Crystal & Case & Theory & Remark & Result \\
\hline
HF on the unpassivated, W-terminated (0001) surface of WC & coverage 1.14 per nm², intact & rev-vdW-DF2 & - & shortest bond from adsorbate F to surface W 2.40 Å \\
CF$_{3}$/W(110), clean surface & coverage 0.88 per nm², intact & r²SCAN+rVV10 & at best metastable, as a reacted form is lower in r2SCAN+rVV10 & shortest bond from adsorbate F to surface W 2.35 Å; shortest bond from adsorbate C to surface W 2.21 Å; maximum adsorption-induced C–F bond length change 0.127 Å \\
otherwise bare (001) surface of tetragonal β-Mo$_{2}$N-type W$_{2}$N with adsorbed HF & coverage 0.68 per nm², intact & RPBE & the surface is metastable, as it has a lower form; at best metastable, as a reacted form is lower in r2SCAN+rVV10 & shortest bond from adsorbate F to surface W 2.55 Å \\